compound  symmetry  system  functional  result
CoFe2B  I-4  -  PBE  lattice parameter along the a axis 8.503 angstrom; lattice constant c 4.229 angstrom
NiPtIr2Si4  Pm  -1% (001) biaxial strain  PBEsol  lattice parameter along the a axis 5.264 angstrom; cell parameter along the b axis 3.457 angstrom; lattice constant c 6.039 angstrom; calculated density 11.34 g/cc; avg. NN distance rNN 2.373 angstrom; min. Si–1NN distance 2.344 angstrom